Computed values

BeTe [#136]
functional: G0W0+BSE
optical reflectivity at a wavelength of 589 nm: 22.34 %
index of refraction at 589 nm: 2.792
observed: BeTe (F-43m): refractive index = 2.65 (at 589 nm)

Be₄TeO₃ [#38]
functional: SOGGA11-X
optical reflectivity at a wavelength of 589 nm: 13.79 %
index of refraction at 589 nm: 2.181
extinction coefficient k at 589 nm: 0.000
index of refraction at 193 nm: 2.670
extinction coefficient k at 193 nm: 0.233